DFT results

Q: What does HSE06 hybrid DFT give for NiSnF6 (space group R-3)?
A: The calculated band gap Eg is 5.37 eV.

Task: estimate the HSE06 hybrid DFT result for HfAu₂Mg (space group P4/mmm).
Answer: calculated band gap Eg 0.00 eV

In the lab, unstrained BN (hexagonal, P63/mmc) shows a band gap of 6.0 eV.
Q: What does DD-PBE0 give for BN (boron nitride) (space group Fmm2) ((010) in-plane biaxial strain of -2%)?
A: The calculated band gap Eg is 5.41 eV.

Task: estimate the BEEF-vdW result for BiTe (bismuth monotelluride) (space group Fm-3m) (constrained to the InTe lattice).
Answer: calculated band gap Eg 0.00 eV